SnCd4Se5 (I4/mmm), uniaxial [110] strain of -0.75%
functional: BEEF-vdW
density of states within about 0.2 eV of the Fermi energy: 0.158 states/eV per atom
strain energy per atom: 0.375 meV/atom
uniaxial stress (tension positive): -0.558 GPa